Computed values

BaZrO₃ in Imma was studied in DFT-PBEsol, where its mean electronic dielectric constant ε∞ equals 4.941 and its long-wavelength refractive index n∞ averaged over polarisation directions equals 2.223. Experiment gives BaZrO3 (Pm-3m) an electronic permittivity of 4.
Within DFT (r2SCAN), the (100) face of dittmarite-type KH₂MnPO₅ (11.3 Å thick layer) (remark: not the ground state) is found to have a specific surface energy of 0.5 J m-2.
Ga at the Ge position in Sc₂V₂GeSi in P4mm (sublattice concentration 1/4) was studied in r2SCAN+D3(BJ)-ATM, where its density of states within about 0.4 eV of the Fermi energy equals 0.651 states/eV per atom, its DOS spin polarization near EF equals 14.83 %, its total spin magnetic moment of the cell equals 4.107 μ_B and its largest atomic spin magnetic moment equals 0.245 μ_B.
The (110) face of Ta₅VMo₄ in P4/mmm (9.0 Å thick layer) was studied in r2SCAN+SOC, where its calculated bandgap equals 0.0 eV.
Nb at the Zr position in Ba₂ZrRhO₆ in Fm-3m (sublattice concentration 1/4) was studied in MACE-MPA-0 (machine-learned potential), where its ΔE_sub equals 0.9 eV.
Within DFT (r2SCAN), the (110) face of FeCoPt₄Ni₄ in P4mm (3.8 Å thick layer) is found to have a work function of 5.1 eV.
Within hybrid DFT (HSE06), MgBeSe2 in Cm is found to have a calculated minimum vertical band gap of 3.878 eV and a hole effective mass (harmonic mean over directions) of 0.488 m_e.
Within DFT-PBEsol, the (010) face of Ge₃Se₄ in C2/m (5.6 Å thick layer) is found to have a work function of 4.7 eV.
Au₂InSn₃ in P-6m2 was studied in HISS, where its density of states within about 0.4 eV of the Fermi energy equals 0.394 states/eV per atom.
Within HSE12s, P at the C position in Cr₂C in R-3m (doped with 25% phosphorus) is found to have a density of states within about 0.4 eV of the Fermi energy of 0.421 states/eV per atom.
Within vdW-DF2, the (11-20) face of MgY₂CoO₆ in R-3 (10.8 Å thick layer) is found to have a density of states within about 0.2 eV of the Fermi energy of 0.469 states/eV per atom, a DOS spin polarization near EF of -62.03 % and a largest atomic spin magnetic moment of 1.935 μ_B.
Within DFT (LDA), C substituting for N in Ba3FeN3 in P63/m (1 in 12) is found to have a density of states within about 0.4 eV of the Fermi energy of 0.444 states/eV per atom, a DOS spin polarization near EF of 3.84 %, a total spin magnetic moment of the cell of 1.006 μ_B and a largest atomic spin magnetic moment of 1.353 μ_B.